Simulation summary

r²SCAN gives Fe$_4$Pt$_3$Ni$_7$ [P4/mmm] a N(E) within ~0.4 eV of E$_F$ of 0.861 states/eV per atom, a spin polarisation near the Fermi level of -58.66 % and a largest on-site spin moment of 2.976 μB.

r²SCAN gives Mg$_4$Ni$_5$Sn$_6$ [Cm] a N(E) within ~0.4 eV of E$_F$ of 0.454 states/eV per atom.

PBEsol gives a neutral vanadium vacancy (Vac$_\text{V}$) (4-fold site) in V$_4$C$_3$ [Cmmm] (28-atom host supercell) a N(E) within ~0.4 eV of E$_F$ of 0.577 states/eV per atom.

HSE12 predicts that selenium at the arsenic position (SeAs) in Ag$_2$ZnAsS$_4$ [I$\bar{4}$] (1/4 substitution) (remark: doubtful: the cells may differ in a second way, such as a distortion that only some of them made, so their differences needn't come from the stated change) has a N(E) within ~0.4 eV of E$_F$ of 0.138 states/eV per atom.

r²SCAN predicts that Mn$_2$CoS$_3$O$_3$ [Cm] (remark: doubtful: the run may have ended in a false, metastable or unconverged electronic or spin state) has a N(E) within ~0.4 eV of E$_F$ of 0.472 states/eV per atom and a spin polarisation near the Fermi level of -17.09 %.

PBEsol gives manganese at the scandium position (MnSc) (site 3 of 5) in Sc$_{12}$GaAl$_3$ [P4/mmm] (1/24 substitution) a N(E) within ~0.4 eV of E$_F$ of 1.223 states/eV per atom, a cell spin magnetic moment of 0.028 μB, a largest on-site spin moment of 2.853 μB and a spin polarisation near the Fermi level of 7.55 %.

v2-sregTM predicts that a neutral nitrogen vacancy (VN) (next to 4 Cr, 1 Ti and 1 Zr) in CrTiZrN$_3$ [I4mm] (30-atom host supercell) has a N(E) within ~0.4 eV of E$_F$ of 0.388 states/eV per atom, a spin polarisation near the Fermi level of -19.92 %, a cell spin magnetic moment of 10.98 μB and a largest on-site spin moment of 2.508 μB.

r²SCAN predicts that neutral antisite germanium on the iridium sublattice (GeIr) (site 1 of 3) in Sr$_2$Ir$_4$InGe$_3$ [P$\bar{4}$m2] (30-atom host supercell) has a N(E) within ~0.4 eV of E$_F$ of 0.450 states/eV per atom.